Calculated properties

At the HSE06 on r2SCAN geometries level, a Zn atom (bonded to 5 O; 3.34 Å from the defect) at an O vacancy holding one H (charge +1; as H on metal; the missing O was bonded to 2 Ga and 1 Zn; nearest metals Ga at 1.8 Å, Ga at 1.9 Å, Zn at 2.2 Å, Ga at 2.9 Å and Zn at 3.4 Å) in a-In–Ga–Zn–O with cation ratio In:Ga:Zn = 1:3:2 (remark: such values missed their lab check; a learned potential made the glass) shows a ⁶⁷Zn quadrupole coupling constant (C_Q) of -16.0 MHz.